Formula & Space group & Case & Theory & Remark & Result \\
\hline
C1 Si1 & P6$_{3}$mc & oxygen substituting for carbon at a (0001) quadruple Shockley-type stacking fault, (4,4) in Zhdanov notation,, polytype 4H, Zhdanov numbers along the outward normal of the Si face, net charge 0 & r²SCAN (VASP) & - & Bader charge on O at the site closest to the fault plane -1.7 e; minimum O–Si separation for the site nearest the fault plane 1.828 angstrom; off-center displacement of O at the site closest to the fault plane 0.33 angstrom; Bader charge on O in the bulk-like region far from the fault -1.7 e; shortest O–Si bond length far from the fault 1.675 angstrom; off-center displacement of O far from the fault 0.71 angstrom \\
clean monoclinic HfO$_{2}$(001) slab & - & O atom (bonded to C, and to Hf of the surface) of intact adsorbed CO, adsorbate coverage of 0.95 per nm² & r²SCAN on r²SCAN+rVV10 geometries & the surface is metastable, as it has a lower form; a bond of the surface opens & ground-state q$_{Bader}$(O) -1.27 e; net Bader charge of the core-ionized oxygen atom, core-hole charge included -0.73 e; increase in the adsorbate's Bader electron population with the core hole (an overestimate of the charge transfer) 0.44 \\
hydroxylated hexagonal La2O3(0001), with 10.0 OH per nm² & - & surface O atom (bonded to H and 2 La; 0.2 Å above the adsorbate-free surface's top heavy atom) beside reacted F2 (split into 2 × F (on La)), coverage 0.83 per nm² & r²SCAN on r²SCAN+rVV10 geometries & one of several forms of this termination; the surface is metastable, as it has a lower form; other products may be lower; a little less sure, as it converged slowly & net Bader charge of the core-ionized oxygen atom, core-hole charge included -0.80 e \\
hydroxylated (010) face of beta-Ga$_{2}$O$_{3}$ bearing 5.8 terminal and 5.8 bridging OH groups per square nanometer & - & surface O atom (bonded to H and Ga, and to Si of the adsorbate; donating an H bond to Cl; 0.2 Å below the adsorbate-free surface's top heavy atom) beside reacted SiMe3Cl (split into C3H9Si (on O) and Cl (on Ga)), adsorbate coverage of 0.73 per nm² & r²SCAN on r²SCAN+rVV10 geometries & other products may be lower & ground-state q$_{Bader}$(O) -1.49 e; net Bader charge of the core-ionized oxygen atom, core-hole charge included -0.95 e \\
amorphous InGaZnO$_{4}$ with a surface OH density of 6.9 nm⁻² & - & surface O atom (bonded to Ga, and to Ga of the adsorbate; accepting an H bond from O; 0.6 Å below the adsorbate-free surface's top heavy atom) beside the adsorbed product of the step O-Ga(NMe2)2* + H2O → O-Ga(NMe2)(OH)* + HNMe2 (earlier: Ga(NMe2)3 monomer binds at O-H and loses NMe2 as HNMe2), adsorbate coverage of 0.86 per nm² & r²SCAN on r²SCAN+rVV10 geometries & one small patch, and a learned potential made the glass; the surface is metastable, as it has a lower form; the product may have lower forms & ground-state q$_{Bader}$(O) -1.26 e; net Bader charge of the core-ionized oxygen atom, core-hole charge included -0.75 e \\
(10$\bar{1}$0) surface of AlN with one OH group bound to each outermost aluminum atom and one hydrogen atom to each outermost nitrogen atom & - & surface O atom (bonded to Al, and to W of the adsorbate; level with the adsorbate-free surface's top heavy atom) beside the adsorbed product of the step O-H* + WF6 → O-WF5* + HF, adsorbate coverage of 1.08 per nm² & r²SCAN on r²SCAN+rVV10 geometries & the surface is metastable, as it has a lower form; the product may have lower forms & ground-state q$_{Bader}$(O) -1.21 e; net Bader charge of the core-ionized oxygen atom, core-hole charge included -0.75 e \\
zircon-type ZrSiO$_{4}$ & - & Al$_{\mathrm{Si}}$-V$_{\mathrm{O}}$ associate, charge +1, atom: O with 1 Al at 1.72 Å and 2 Zr at 2.04 to 2.28 Å, 1.7 Å from the defect & r2SCAN & - & O Bader charge q (ground state) -1.42 e; defect-induced change in the Bader charge on oxygen 0.06 e \\
alpha-Al2O3 & R-3c & F on O's site next to La on Al's site, charge -1 & r2SCAN & - & Bader charge on a single O atom at 3.4 Å from the defect centre -1.64 e; Bader charge on a single O atom at 3.6 Å from the defect centre -1.67 e; Bader charge on a single O atom at 4.4 Å from the defect centre -1.66 e \\
alpha-quartz SiO2 & P3221 & Ga on Si's site next to interstitial Na, charge 0, atom: O with 1 Si at 1.59 Å, 1 Ga at 1.85 Å and 1 Na at 2.16 Å, 1.8 Å from the defect & r2SCAN & - & O Bader charge q (ground state) -1.52 e; defect-induced change in the Bader charge on oxygen 0.11 e \\
clean monoclinic ZrO$_{2}$($\bar{1}$11) slab & - & surface O atom (bonded to 3 Zr, and to Zr of the adsorbate; 0.4 Å below the adsorbate-free surface's top heavy atom) beside intact adsorbed Zr(NEtMe)4, adsorbate coverage of 0.75 per nm² & r²SCAN on r²SCAN+rVV10 geometries & - & ground-state q$_{Bader}$(O) -1.38 e; net Bader charge of the core-ionized oxygen atom, core-hole charge included -0.85 e \\
bixbyite In2O3 & Ia-3 & Al on In's site next to Mo on In's site, charge +3, on the In site with 6 O at 2.18 Å and the In site with 6 O at 2.13 to 2.23 Å & r2SCAN & - & Bader charge on a single O atom at 3.9 Å from the defect centre -1.26 e; Bader charge on a single In atom at 4.0 Å from the defect centre 1.93 e; Bader charge on a single In atom at 4.4 Å from the defect centre 1.93 e; Bader charge on a single In atom at 4.6 Å from the defect centre 1.93 e \\
C-type Y$_{2}$O$_{3}$ & - & Zr$_{\mathrm{Y}}$-Zr$_{\mathrm{Y}}$ associate, 0 charge state, on the yttrium site with 6 oxygen neighbors between 2.25 and 2.33 Å & r2SCAN & - & Bader charge on a single O atom at 3.7 Å from the defect centre -1.46 e; Bader charge on a single O atom at 3.9 Å from the defect centre -1.45 e; Y Bader charge averaged over 2 atoms located 4.0 Å from the center of the defect 2.20 e; Bader charge on a single O atom at 4.4 Å from the defect centre -1.45 e \\